First-principles data

## orthorhombic Co3PdB2 (Fmm2), uniaxial strain ε = +3% along [001]
PET-OMat-S (machine-learned potential) results
volume: 9.6 Å³/atom